First-principles data

## tetragonal SrTiO3, V(Ti) center, charge -1, spin 1/2, about C1 symmetry, nucleus: Sr with 12 O at 2.50 to 2.94 Å, 2.5 Å from the atom with the most spin
PBEsol on HSE06 geometries results
remark: this charge is never the stable one; the state is in doubt; some of the distortion may be the host's own; the sign means little, as η is near 1
electric quadrupole coupling constant of strontium-87: -22.0 MHz

## reaction 3 Mo(s) + HCOOH(g) → Mo2C(s) + MoO2(s) + H2(g)
r2SCAN+rVV10//rev-vdW-DF2 results
remark: not checked against measurements
reaction energy (electronic): -3.05 eV
free energy change of the reaction at 200 °C, 1 bar of each gas: -2.89 eV
free energy change of the reaction at 300 °C, 1 bar of each gas: -2.81 eV
free energy change of the reaction at 400 °C, 1 bar of each gas: -2.74 eV

## bond scission of adsorbed AlHCl that gives AlH* and Cl* on ruthenium (0001)
harmonic transition-state theory on rev-vdW-DF2 results
remark: this method missed its lab check on barriers
log10(k_1/s⁻¹), forward step, T = 200 °C: 5.5
log10(k_1/s⁻¹), forward step, T = 300 °C: 6.6
log10(k_1/s⁻¹), forward step, T = 400 °C: 7.4
log10 of the reverse rate constant in s⁻¹ at 300 °C, per site at unit coverages: 9.3

## clean Cu(111) surface, Cl atom (bonded to Zn, and to Cu of the surface; one of 2 alike) of intact adsorbed ZnCl2, surface coverage 1.14 nm⁻²
RPBE ΔSCF on r2SCAN+rVV10 geometries results
remark: not checked against measurements; at best metastable, as a reacted form is lower
Cl 2p3/2 XPS chemical shift referenced to Cl bonded to Zn in the free ZnCl2 molecule after addition of the adsorbate-free surface's work function: -3.38 eV

## Ni–NO bond cleavage in adsorbed Ni(NO), giving Ni* + NO*, on Ni/Si-terminated NiSi(111)
optB88-vdW//rev-vdW-DF2 results
remark: this method puts whole depositions too far uphill
energy change of the surface reaction, each species adsorbed on its own: -0.80 eV

## gas-phase dissociation n-C3F7I⁻ → CF3CF2CFI⁻ + F, parent molecule: heptafluoro-1-iodopropane
ωB97M-V//ωB97X-D3(BJ) results
remark: not checked against measurements
E_diss at 0 K: 3.93 eV

## a free-standing (111) film of 5 cation layers cut from polar orthorhombic (Pca21) HfO2, polar axis c, with 4 H2O taken up on each face per 45 Å² cell
PBEsol on r2SCAN+rVV10 geometries results
remark: not checked against measurements; includes the effect of the field from its faces' net charge
surface excess energy per unit area relative to the parent crystal and gaseous H2O at 0 K, averaged over both sides: -0.260 J/m²
energy with respect to the bulk monoclinic (P21/c) phase and isolated H2O at 0 K: -12.8 meV per cation

## low-density a-InGaZnO4 (ρ = 4.75 g/cm³), O atom (neighbours Zn at 1.94 Å (which has 3 O), Zn at 2.06 Å (3 O), In at 2.20 Å (5 O), In at 2.21 Å (5 O); 2.78 Å from the defect) at an O vacancy (charge +2; the missing O was bonded to 1 In and 3 Zn; nearest metals In at 2.0 Å, Zn at 2.0 Å, Zn at 2.3 Å, Zn at 3.1 Å and Zn at 3.2 Å), smeared by 1 eV, energy axis anchored to the peak position measured for ZnO
r2SCAN with a full core hole results
remark: such values missed their lab check; a learned potential made the glass
O K-edge absorption threshold (taken at a cross-section of 0.25 Mb): 531.87 eV
E_centroid (O K-edge XAS, 528–548 eV): 538.28 eV
energy position of peak 1 of 3 in the O K-edge X-ray absorption near-edge structure: 533.4 eV
position of the 2nd of 3 oxygen K-edge absorption peaks: 536.2 eV
position of the 3rd of 3 oxygen K-edge X-ray absorption peaks: 544.0 eV